Simulation summary

[r2SCAN] 3C-GaP, hydrogen at an interstitial site complexed with nitrogen incorporated on the phosphorus sublattice, charge state +1 (remark: such values missed their lab check, which had only other elements; one k-point can split like atoms by about 0.3 eV): initial-state Ga 2p core-level binding-energy shift relative to the perfect crystal, averaged over 3 atoms 2.2 Å from the defect center = 0.64 eV, initial-state chemical shift of the gallium 2p binding energy for one atom 2.9 Å from the centre of the defect, referenced to the perfect lattice = 1.02 eV, mean P 2p BE shift vs. defect-free bulk in the initial-state approximation (4 atoms 3.8 Å from the defect centre, lower-valued of 2 groups at this distance) = 0.29 eV, initial-state ΔE_B(P 2p) w.r.t. perfect crystal (avg. of 3 atoms at r = 3.8 Å from defect center, higher-valued of 2 site types at this r) = 0.51 eV, initial-state P 2p core-level binding-energy shift relative to the perfect crystal, averaged over 3 atoms 4.0 Å from the defect center = 0.19 eV, initial-state chemical shift of the gallium 2p binding energy for one atom 5.9 Å from the centre of the defect, referenced to the perfect lattice = 0.33 eV
[r2SCAN] monoclinic Ga2O3, native gallium interstitial complexed with sulfur incorporated on the oxygen sublattice, charge state +3, Ga site with 4 O neighbours at 1.84–1.87 Å and O site with 3 Ga neighbours at 1.84–1.94 Å (remark: such values missed their lab check, which had only other elements): initial-state chemical shift of the gallium 2p binding energy for one atom 0.4 Å from the centre of the defect, referenced to the perfect lattice = 1.27 eV, initial-state chemical shift of the gallium 2p binding energy for one atom 2.6 Å from the centre of the defect, referenced to the perfect lattice = 1.38 eV, initial-state chemical shift of the gallium 2p binding energy for one atom 2.9 Å from the centre of the defect, referenced to the perfect lattice = 1.88 eV, initial-state chemical shift of the gallium 2p binding energy for one atom 4.3 Å from the centre of the defect, referenced to the perfect lattice = 1.20 eV, initial-state chemical shift of the gallium 2p binding energy for one atom 4.5 Å from the centre of the defect, referenced to the perfect lattice = 1.95 eV, initial-state chemical shift of the gallium 2p binding energy for one atom 5.0 Å from the centre of the defect, referenced to the perfect lattice = 0.90 eV
[r2SCAN] zinc-blende GaAs, hydrogen at an interstitial site complexed with beryllium incorporated on the gallium sublattice, charge state 0 (remark: such values missed their lab check, which had only other elements; one k-point can split like atoms by about 0.3 eV): initial-state Ga 2p core-level binding-energy shift relative to the perfect crystal, averaged over 3 atoms 3.8 Å from the defect center = 0.05 eV, initial-state Ga 2p core-level binding-energy shift relative to the perfect crystal, averaged over 4 atoms 4.0 Å from the defect center = 0.01 eV, initial-state Ga 2p core-level binding-energy shift relative to the perfect crystal, averaged over 3 atoms 4.3 Å from the defect center = -0.06 eV
[r2SCAN] alpha-GaN, scandium incorporated on the gallium sublattice complexed with magnesium incorporated on the gallium sublattice, charge state -1 (remark: such values missed their lab check, which had only other elements): initial-state chemical shift of the gallium 2p binding energy for one atom 2.8 Å from the centre of the defect, referenced to the perfect lattice = -0.50 eV, initial-state Ga 2p core-level binding-energy shift relative to the perfect crystal (single atom 4.0 Å from the defect center, lower value of the 2 inequivalent sites at that distance) = -0.47 eV, initial-state Ga 2p core-level binding energy shift relative to the pristine crystal for an atom 4.0 Å from the defect center (higher value of 2 inequivalent site types at that distance) = -0.28 eV, initial-state Ga 2p core-level binding-energy shift relative to the perfect crystal, averaged over 2 atoms 4.2 Å from the defect center = -0.46 eV, initial-state Ga 2p core-level binding-energy shift relative to the perfect crystal, averaged over 2 atoms 4.6 Å from the defect center = -0.46 eV
[r2SCAN] zinc-blende GaSb, silicon incorporated on the antimony sublattice, charge state -1 (remark: such values missed their lab check, which had only other elements; one k-point can split like atoms by about 0.3 eV): initial-state Ga 2p core-level binding-energy shift relative to the perfect crystal, averaged over 4 atoms 2.4 Å from the defect center = -0.45 eV, initial-state Sb 3d core-level binding-energy shift relative to the perfect crystal, averaged over 12 atoms 4.3 Å from the defect center = -0.22 eV